## hydroxylated α-cristobalite SiO2(101) (single silanols, 4.9 OH/nm²), band of the Si-O stretch of OH bonded to Si (mixed with the bend of OH bonded to Si; motion of the slab's own bonds; the higher in wavenumber of 2 such; 4 modes per cell), 1.6 nm² supercell
r²SCAN+rVV10 results
remark: such values missed their lab check in r2SCAN+rVV10
intensity-weighted band centre (harmonic): 953 cm-1

## Ta2N in P-3m1, freestanding 0.49 nm thick membrane with (0001) surface orientation, made, 3 atomic layers thick, terminated on each side by Ta 1.26 Å above the next N plane before relaxation, current in the [1-100] direction at 300 K
RPBE on rescaled r²SCAN geometries results
remark: not checked against measurements
ballistic conductance per unit width for a Fermi level shift of -0.2 eV: 5.16 G₀/nm
ballistic conductance per unit width for a Fermi level shift of -0.1 eV: 5.39 G₀/nm
ballistic conductance per unit width for a Fermi level shift of +0.1 eV: 6.11 G₀/nm
ballistic conductance per unit width for a Fermi level shift of +0.2 eV: 6.43 G₀/nm

## amorphous In-Ga-Zn oxide (In:Ga:Zn = 5:1:6), O atom (neighbours Zn at 1.94 Å (which has 3 O), Zn at 1.97 Å (4 O), Zn at 1.99 Å (3 O), Zn at 2.03 Å (4 O); 2.61 Å from the defect) at an O vacancy (charge 0; the missing O was bonded to 2 In and 2 Zn; nearest metals In at 1.7 Å, Zn at 1.7 Å, In at 2.4 Å, Zn at 2.7 Å and Zn at 3.1 Å)
LAK on r²SCAN geometries results
remark: such values missed their lab check; a learned potential made the glass
oxygen-17 quadrupolar coupling C_Q: -2.01 MHz
η (EFG): 0.67

## rutile SnO2 in P42/mnm, S on O's site, net spin 0 μB at charge +2 and 1 μB at charge +1, in a metastable form at charge +2
r2SCAN meta-GGA results
remark: one charge is never the lowest (negative U)
mass-weighted lattice relaxation ΔQ between the +2 and +1 charge states: 7.11 amu^½ Å
largest atomic displacement between the +2 and +1 charge states: 0.70 Å

## 4H-SiC, phosphorus substituting for carbon paired with vanadium substituting for silicon, 4H polytype, charge +2, on the C site with 4 Si at 1.89 Å and the Si site with 4 C at 1.88 to 1.89 Å, atom: C with 3 Si at 1.89 to 1.92 Å and 1 V at 1.90 Å, 1.9 Å from the defect
r²SCAN ΔSCF results
remark: such values missed their lab check
carbon 1s core-electron binding energy minus its value at the same site in the defect-free lattice: 0.76 eV
C 1s binding energy minus its site-averaged value in the defect-free lattice: 0.74 eV
initial-state C 1s binding-energy shift with respect to the corresponding site in the pristine crystal: 1.16 eV
final-state term of the C 1s CLS (referenced to the equivalent site in the defect-free bulk): -0.40 eV

## Ru2Al3 in I4/mmm, Os2Al3-type structure, in tension along [110], other stresses relaxed
r2SCAN meta-GGA results
remark: past the first instability in r2SCAN
shortest interatomic distance d(Ru–Al) at the highest stress for pairs that were neighbours before straining: 2.45 Å
longest Ru-Al distance at maximum stress among pairs that are neighbours in the undeformed lattice: 3.10 Å
shortest Al–Al bond length at peak stress among bonds present in the unstrained crystal: 2.55 Å
d_max(Al–Al) at peak stress over the neighbour pairs of the undeformed lattice: 3.44 Å
shortest Ru–Ru bond length at peak stress among bonds present in the unstrained crystal: 2.97 Å
d_max(Ru–Ru) at peak stress over the neighbour pairs of the undeformed lattice: 2.97 Å

## short-circuited W(110)/ZrO2(001)/W(110) capacitor with a polar Pca2_1 film, 8 cation planes thick, bcc W strained to fit the film, abrupt single-domain model, polarization counted from cubic fluorite, with 1 O added for each outermost cation at its top interface, at the bottom electrode
PBEsol with a finer k-mesh on r²SCAN+rVV10 geometries results
remark: the same calculation in r2SCAN+rVV10 missed its lab check; includes any change in the interface's bonding
ferroelectric modulation of the electron barrier height (polarisation away from minus towards the electrode): -0.40 eV

## the second transition state in the aqueous oxidation of the Si-Ge bond of SiH2(GeH3)-GeH3 (a cluster model of SiGe) by HO2⁻, 2 further explicit waters, etchant at 1 mol/L, multistep oxidation; at this point: Ge-O forms, Si-Ge breaks, O-O breaks and H transfer
ωB97M-V/SMD//B3LYP-D4 results
WBI(Si–Ge_leaving): 0.60
IAO charge on the central Si atom: 0.65 e
intrinsic atomic orbital (IAO) charge of the departing germanium: 0.06 e

## Sb-site-doped GaSb (F-43m) with 5.5×10²⁰ P atoms per cm³ (3.12% of that sublattice), non-SOC calculation, ordered array of charge-neutral dopants, undoped r2SCAN+rVV10 cell parameters
r2SCAN meta-GGA results
remark: not checked against measurements
E_V(doped) − E_V(undoped) with the host cores aligned: -0.028 eV
valence-band-edge spectral weight after doping: 98 %
percentage contribution of phosphorus to the valence band maximum (VBM): 1.2 %
ΔE_C on doping (host-core aligned): -0.082 eV
retained spectral weight at the conduction band minimum (CBM): 98 %
CBM weight on P: 3.1 %

## GaAlAs2:Si (P-4m2, [Si] = 3.4×10²⁰ cm⁻³, 3.12% of Al sites), ordered alloy phase, periodic dopants in the neutral charge state, undoped r2SCAN lattice vectors, spin-orbit effects omitted
TASK on r²SCAN geometries results
remark: not checked against measurements; the sampled k-points may miss some valleys
E_F − E_C (undoped host with the same number of electrons in jellium): 0.367 eV

## short-circuited Pt(110)/Hf0.5Zr0.5O2(001)/Pt(110) capacitor with a polar Pca2_1 film, monodomain ordered-alloy ferroelectric 8 cation layers thick, fcc Pt constrained to its in-plane lattice, abrupt interfaces, polarization with respect to Fm-3m fluorite
HSE06 band edges on the r²SCAN+rVV10 line-up results
remark: this method missed its lab check; the electrode is strained by up to 5.7%; an electrode reconstructed
p-type SBH (polarization into the interface): 2.04 eV

## HfZrO4 in Pc, La on Zr's site next to Sc on Hf's site, polar orthorhombic phase, Hf and Zr in alternate (001) planes, charge -1, spin 1/2, about C1 symmetry, nucleus: O with 1 Zr at 2.11 Å, 2 Hf at 2.13 to 2.25 Å and 1 La at 2.46 Å, 4.68 Å from the atom with the most spin
HSE06 hybrid DFT results
remark: this charge is never the stable one
principal component of A(¹⁷O) with the smallest absolute value: -0.97 MHz
¹⁷O A-tensor eigenvalue of intermediate magnitude: -0.98 MHz
principal component of A(¹⁷O) with the largest absolute value: -8.16 MHz
A_iso^core(¹⁷O): 1.99 MHz

## thermal ALD of ZrSi2 on Si-terminated ZrSi2(021) (axes c < a < b) from ZrCl4, then SiH3Cl, doses: 10 Pa for 2 s then 100 Pa for 10 s, with 5 s purges
a mean-field microkinetic model on RPBE//rev-vdW-DF2 (worse than guessing on published processes) results
remark: this model missed its lab check; some by-products' volatility is assumed; saturation is unsure, as dense layers rebuild the surface; no growth of ZrSi2; that may be false, as this functional puts deposition too far uphill
net growth per cycle of silicon at a deposition temperature of 100 °C: 0.00 atoms/nm²
net growth per cycle of zirconium at a deposition temperature of 100 °C: 0.00 atoms/nm²
net growth per cycle of silicon at a deposition temperature of 200 °C: 0.00 atoms/nm²
net growth per cycle of zirconium at a deposition temperature of 200 °C: 0.00 atoms/nm²
net growth per cycle of silicon at a deposition temperature of 300 °C: 0.00 atoms/nm²
net growth per cycle of zirconium at a deposition temperature of 300 °C: 0.00 atoms/nm²

## MgZnO2 in Pmc21, Na on Mg's site, an ordered alloy
HSE06 hybrid DFT results
remark: not checked against measurements
spectral width of the emission at T = 300 K (e⁻ capture, initial q = 0): 0.56 eV

## bare Mo(110), band of the Mo-O stretch of O bonded to C and three Mo (mixed with the skeletal bend at Mo bonded to 10 Mo and O; the lower in wavenumber of 2 such; one mode per cell) at the reacting site before the step OMe* → O* + CH3* (earlier: OMe is adsorbed alone), 1.1 nm² cell
DFT (PBEsol) results
remark: not checked against measurements
infrared intensity per cell for polarization perpendicular to the surface: 0.1 km/mol

## a-InGaZnO4 surface at a coverage of 6.9 OH/nm², band of the O-H stretch of OH bonded to Ga and In (one mode per cell) at the reacting site before the step O-H* + Si2Cl6 → O-Si(SiCl3)Cl2* + HCl (SiCl3 = trichlorosilyl), 1.2 nm² supercell
DFT (PBEsol) results
remark: one small patch, and a learned potential made the glass
average length of the stretching bonds: 0.975 Å

## amorphous In-Ga-Zn-O (In:Ga:Zn = 1:1:2), 12 O atoms (those within 4 Å of the defect) at an O vacancy holding one H (charge +1; as H on metal; the missing O was bonded to 2 Ga and 1 Zn; nearest metals Ga at 1.7 Å, Zn at 2.1 Å, Ga at 2.4 Å, Zn at 3.5 Å and Zn at 3.6 Å)
r2SCAN meta-GGA results
remark: not checked against measurements; a learned potential made the glass; without the cell's charged background, about 0.2 eV higher per unit of positive charge
mean initial-state chemical shift in O 1s binding energy with respect to the same sites in the defect-free host: 0.23 eV

## elementary step cyclo[CH2CH2CH2CHCH]* → cyclo[CH2CH2CHCHCH]* + H* on η2-phase CuAl(001) with mixed Al/Cu termination (lattice setting b < c < a)
RPBE//rev-vdW-DF2 results
intrinsic activation energy of the surface step, from the adsorbed reactant: 1.14 eV
E_TS relative to the gas-phase reactant: 0.77 eV

## Ge, substitutional boron atom paired with a substitutional antimony atom, at the measured lattice, charge 0, C3v symmetry, local vibrational mode: the highest of 2, 2-fold degenerate
r2SCAN meta-GGA results
harmonic wavenumber: 549 cm-1
ω_harm (64-site cell, 1 k-point): 562 cm-1
harmonic LVM frequency for ¹⁰B instead of ¹¹B at the defect B site: 574 cm-1

## gaseous BH(tBu)2, name: bis(tert-butyl)borane
binary-encounter-Bethe (BEB) theory on G0W0 levels//ωB97X-D3(BJ) results
remark: this method missed its lab check
total electron-impact ionization cross section at the peak: 26.3 Å²

## monolayer PtSSe on monolayer GaS, Se-Pt-S from the bottom, in AbbA CaB stacking, stacking listed bottom to top, anions in uppercase, layers strained to a common in-plane lattice constant
rev-vdW-DF2 results
remark: not checked against measurements
electrostatic potential jump from the vacuum below to the vacuum above: -774.1 mV
interlayer shear mode of rigid layers: 16.4 cm-1
interlayer breathing frequency ω_LB in the rigid-layer model: 27.7 cm-1

## slab model of the monoclinic Hf0.5Zr0.5O2 (-111) surface (P21/c, free-standing, 6 cation layers), Hf and Zr in alternate planes, with 2 H2O taken up on each face, doped with 2 La for Hf and 1 O vacancy per 44 Å² cell, dopants in the outermost cation layer at the face with the higher vacuum level before doping
PBEsol on r²SCAN+rVV10 geometries results
remark: not checked against measurements; includes a lasting rearrangement of the host
La dissolution energy from hexagonal-phase La2O3, with monoclinic HfO2 as by-product: -0.211 eV per La

## H-terminated Si(110) (one H per top-layer Si atom), O atom (in HO4Ru; bonded to Ru, and to Si of the surface; O-Ru 2.05 Å, O-surface Si 1.61 Å; one of 2 alike) of reacted RuO4 (split into HO3Ru (with H from the slab, on Si) and O (on Si)), adsorbed at a surface density of 0.80 × 10¹⁴ per cm²
PBEsol ΔSCF on r²SCAN+rVV10 geometries results
remark: its lab check passed, but had no case like this; other products may be lower
BE(O 1s) relative to E_vac of the surface prior to adsorption (single-line experimental calibration): 534.19 eV

## outward diffusion of N at the Al/Ir-terminated IrAl(110) surface, the most weakly bound atom of an adsorbed layer of 5.9 N atoms/nm² (3 per cell), with the others left on the surface, from its most stable site up to 2.15 Å deep to that on the surface
rev-vdW-DF2 results
remark: not checked against measurements; the layer reconstructs the surface, and other reconstructions may be lower; a lower route may have been missed; the saddle leads to a state with another adatom moved
E_a (overall, without ZPE): 0.68 eV
zero-point energy correction to the barrier: -0.01 eV
rate prefactor ν at 300 °C: 6.5e+12 s⁻¹